Calculated properties

C22H34O4 [P-1] / r²SCAN+rVV10 shifted to the HSE06 gap / refractive index n (λ → ∞) 1.63 / high-frequency dielectric constant ε∞ 2.67 / index of refraction at 589 nm 1.65 / birefringence in the long-wavelength limit 0.093 / Δn at 589 nm 0.102 / Abbe's number 58
C8H10Br2Cl4N6O2Pd [P-1] / r²SCAN+rVV10 / C45 0.3 GPa / C46 -0.4 GPa / C56 1.8 GPa
Cs2NaAmF6 [Fm-3m] / r2SCAN / m*_DOS (electrons) 11 m_e / effective DOS Nc (T = 300 K) 9.2e+20 cm⁻³ / splitting between the lowest CB and the next like-spin CB 2.56 eV / spin splitting between the conduction band edges 2.58 eV / valence-band density-of-states effective mass 34 m_e / effective density of states for holes at T = 300 K 5e+21 cm⁻³
FrGdMo2O8 [P2/c] / r²SCAN+U / Mo–O nearest-neighbor distance 1.72 angstrom / Gd–O nearest-neighbor distance 2.32 angstrom / Fr–O nearest-neighbor distance 3.18 angstrom
Na2PbUTe4 [P2/m] / r²SCAN+rVV10 shifted to the HSE06 gap / calculated absorption threshold measured from the band-gap energy 0.46 eV / energy at which direct absorption first reaches 10 per micrometre 2.12 eV / optical absorption coefficient for vertical transitions at a wavelength of 589 nm 8.9 per μm / maximum theoretical PV efficiency for a 0.5-micrometer-thick absorber (direct absorption only) 20.3 %
Sr2Pt3Cu [R-3m] / r2SCAN (remark: metallic, and in good metals electrons carry most of the heat) / Pugh's ratio B/G 2.37 / longitudinal speed of sound 3.88 km s⁻¹ / transverse sound velocity 2.01 km s⁻¹ / Debye sound velocity vD 2.25 km s⁻¹ / ΘD 249 K / glass limit of κ_lat 0.61 W/m·K
Ag3Ga3Al2 [C2/m] / r2SCAN / 3p-projected electron count per Al site in the occupied bands 2.2 / Al 3p-band center vs. EF (occupied states) -3.96 eV
FeOCl-type ZrNI / r²SCAN+rVV10 shifted to the HSE06 gap / calculated absorption threshold measured from the band-gap energy 0.22 eV / energy at which direct absorption first reaches 10 per micrometre 3.78 eV / optical absorption coefficient for vertical transitions at a wavelength of 589 nm 0.00 per μm / maximum theoretical PV efficiency for a 0.5-micrometer-thick absorber (direct absorption only) 13.9 %
Ti4Sn2N [Pbam] / r2SCAN / average Bader volume per Ti atom 12.2 Å³ / average Bader volume per Sn atom 27.7 Å³ / average Bader volume per N atom 12.5 Å³
Ca3MgU2N6 [C2/m] / r²SCAN shifted to the HSE06 gap / calculated absorption threshold measured from the band-gap energy 0.12 eV / energy at which direct absorption first reaches 10 per micrometre 3.91 eV / optical absorption coefficient for vertical transitions at a wavelength of 589 nm 0.00 per μm / maximum theoretical PV efficiency for a 0.5-micrometer-thick absorber (direct absorption only) 14.1 %
Ti2NiSi2 [C2/m] / r2SCAN / calculated band gap 0.0 eV
FeIrSi [Pnma] / r2SCAN / 3d-projected electron count per Fe site in the occupied bands 6.7 / Fe 3d-band center vs. EF (occupied states) -3.09 eV / 5d-projected electron count per Ir site in the occupied bands 8.1 / Ir 5d-band center vs. EF (occupied states) -3.94 eV / 3p-projected electron count per Si site in the occupied bands 2.9 / Si 3p-band center vs. EF (occupied states) -5.37 eV